Simulation summary

r²SCAN run on Mg2PdAu6 (space group C2/m) finished: palladium 4d density of states at the Fermi energy per eV per palladium atom = 0.26, gold 5d density of states at the Fermi energy per eV per gold atom = 0.077
r2SCAN+rVV10 run on PdRh2Te6 (space group P-31m) finished: palladium 4d density of states at the Fermi energy per eV per palladium atom = 0.13, rhodium 4d density of states at the Fermi energy per eV per rhodium atom = 0.28, tellurium 5s density of states at the Fermi energy per eV per tellurium atom = 0.015, tellurium 5p density of states at the Fermi energy per eV per tellurium atom = 0.45
r²SCAN run on Ca5GaPd2 (space group I4/mcm, No. 140) finished: calcium 3d density of states at the Fermi energy per eV per calcium atom = 0.20, palladium 4d density of states at the Fermi energy per eV per palladium atom = 0.040, gallium 4s density of states at the Fermi energy per eV per gallium atom = 0.031, gallium 4p density of states at the Fermi energy per eV per gallium atom = 0.29
r²SCAN run on Nb3Mo2Pd (space group P4/mmm) finished: niobium 4d density of states at the Fermi energy per eV per niobium atom = 1.06, molybdenum 4d density of states at the Fermi energy per eV per molybdenum atom = 0.48, palladium 4d density of states at the Fermi energy per eV per palladium atom = 0.59
r2SCAN+rVV10 run on Br3RhSr4 (space group P2/c, No. 13) finished: strontium 4d density of states at the Fermi energy per eV per strontium atom = 0.26, rhodium 4d density of states at the Fermi energy per eV per rhodium atom = 0.029, bromine 4p density of states at the Fermi energy per eV per bromine atom = 0.027
r2SCAN+rVV10 run on Ba2Se3Y (space group C2/m, No. 12) finished: barium 5d density of states at the Fermi energy per eV per barium atom = 0.50, yttrium 4d density of states at the Fermi energy per eV per yttrium atom = 0.68, selenium 4p density of states at the Fermi energy per eV per selenium atom = 0.043
r²SCAN run on LaY2In2 (space group P4/mbm) finished: lanthanum 5d density of states at the Fermi energy per eV per lanthanum atom = 1.17, lanthanum 4f density of states at the Fermi energy per eV per lanthanum atom = 0.10, yttrium 4d density of states at the Fermi energy per eV per yttrium atom = 1.03, indium 5s density of states at the Fermi energy per eV per indium atom = 0.018, indium 5p density of states at the Fermi energy per eV per indium atom = 0.35
r²SCAN run on Sc3S4 (space group I4/mmm) finished: scandium 3d density of states at the Fermi energy per eV per scandium atom = 0.52, sulfur 3p density of states at the Fermi energy per eV per sulfur atom = 0.044
r²SCAN run on Ge3LaRu (space group I4mm, No. 107) finished: lanthanum 5d density of states at the Fermi energy per eV per lanthanum atom = 0.27, lanthanum 4f density of states at the Fermi energy per eV per lanthanum atom = 0.10, ruthenium 4d density of states at the Fermi energy per eV per ruthenium atom = 0.66, germanium 4s density of states at the Fermi energy per eV per germanium atom = 0.050, germanium 4p density of states at the Fermi energy per eV per germanium atom = 0.22
r²SCAN run on EuH3Li (space group Pm-3m, No. 221) finished: europium 5d density of states at the Fermi energy per eV per europium atom = 0.056, europium 4f density of states at the Fermi energy per eV per europium atom = 0.14, hydrogen 1s density of states at the Fermi energy per eV per hydrogen atom = 0.006
r²SCAN run on RhTi3 (space group Immm, No. 71) finished: titanium 3d density of states at the Fermi energy per eV per titanium atom = 0.85, rhodium 4d density of states at the Fermi energy per eV per rhodium atom = 0.27
r²SCAN run on Ni6ScSi4 (space group P-6m2, No. 187) finished: scandium 3d density of states at the Fermi energy per eV per scandium atom = 0.81, nickel 3d density of states at the Fermi energy per eV per nickel atom = 0.47, silicon 3p density of states at the Fermi energy per eV per silicon atom = 0.28
r²SCAN run on Al5Y6Zn (space group Cmmm, No. 65) finished: yttrium 4d density of states at the Fermi energy per eV per yttrium atom = 0.50, zinc 3d density of states at the Fermi energy per eV per zinc atom = 0.009, aluminum 3p density of states at the Fermi energy per eV per aluminum atom = 0.13
r²SCAN run on FeGaNb (space group Imma, No. 74) finished: niobium 4d density of states at the Fermi energy per eV per niobium atom = 0.71, iron 3d density of states at the Fermi energy per eV per iron atom = 0.71, gallium 4s density of states at the Fermi energy per eV per gallium atom = 0.011, gallium 4p density of states at the Fermi energy per eV per gallium atom = 0.10
r²SCAN run on BaGe2IrNi (space group I-4m2, No. 119) finished: barium 5d density of states at the Fermi energy per eV per barium atom = 0.46, nickel 3d density of states at the Fermi energy per eV per nickel atom = 0.52, iridium 5d density of states at the Fermi energy per eV per iridium atom = 0.48, germanium 4s density of states at the Fermi energy per eV per germanium atom = 0.031, germanium 4p density of states at the Fermi energy per eV per germanium atom = 0.34
r²SCAN run on LaFe5Ga7 (space group Imm2) finished: lanthanum 5d density of states at the Fermi energy per eV per lanthanum atom = 0.42, lanthanum 4f density of states at the Fermi energy per eV per lanthanum atom = 0.080, iron 3d density of states at the Fermi energy per eV per iron atom = 0.76, gallium 4s density of states at the Fermi energy per eV per gallium atom = 0.033, gallium 4p density of states at the Fermi energy per eV per gallium atom = 0.18
r²SCAN run on Au4MgY5 (space group P4/mmm, No. 123) finished: yttrium 4d density of states at the Fermi energy per eV per yttrium atom = 0.80, gold 5d density of states at the Fermi energy per eV per gold atom = 0.086
r²SCAN run on InMg12Sn3 (space group P4/mmm, No. 123) finished: indium 5s density of states at the Fermi energy per eV per indium atom = 0.061, indium 5p density of states at the Fermi energy per eV per indium atom = 0.75, tin 5s density of states at the Fermi energy per eV per tin atom = 0.035, tin 5p density of states at the Fermi energy per eV per tin atom = 0.49
r²SCAN run on FeGdSb3 (space group Pbcm, No. 57) finished: gadolinium 5d density of states at the Fermi energy per eV per gadolinium atom = 0.20, gadolinium 4f density of states at the Fermi energy per eV per gadolinium atom = 0.039, iron 3d density of states at the Fermi energy per eV per iron atom = 0.73, antimony 5s density of states at the Fermi energy per eV per antimony atom = 0.028, antimony 5p density of states at the Fermi energy per eV per antimony atom = 0.23
r2SCAN+U run on ClF4Pu2 (space group R-3m, No. 166) finished: plutonium 6d density of states at the Fermi energy per eV per plutonium atom = 0.045, plutonium 5f density of states at the Fermi energy per eV per plutonium atom = 3.53, chlorine 3p density of states at the Fermi energy per eV per chlorine atom = 0.024, fluorine 2p density of states at the Fermi energy per eV per fluorine atom = 0.024
r²SCAN run on Ca3In7Ni2 (space group Cmmm, No. 65) finished: calcium 3d density of states at the Fermi energy per eV per calcium atom = 0.39, nickel 3d density of states at the Fermi energy per eV per nickel atom = 0.35, indium 5s density of states at the Fermi energy per eV per indium atom = 0.043, indium 5p density of states at the Fermi energy per eV per indium atom = 0.39
r²SCAN run on Al5Zn4 (space group I4/mmm, No. 139) finished: zinc 3d density of states at the Fermi energy per eV per zinc atom = 0.014, aluminum 3p density of states at the Fermi energy per eV per aluminum atom = 0.28
r²SCAN run on Mg3Pd2Sr (space group P6/mmm, No. 191) finished: strontium 4d density of states at the Fermi energy per eV per strontium atom = 0.64, palladium 4d density of states at the Fermi energy per eV per palladium atom = 0.12
r²SCAN run on Au2SSe3Y6 (space group C2/m, No. 12) finished: yttrium 4d density of states at the Fermi energy per eV per yttrium atom = 0.69, gold 5d density of states at the Fermi energy per eV per gold atom = 0.089, selenium 4p density of states at the Fermi energy per eV per selenium atom = 0.085, sulfur 3p density of states at the Fermi energy per eV per sulfur atom = 0.047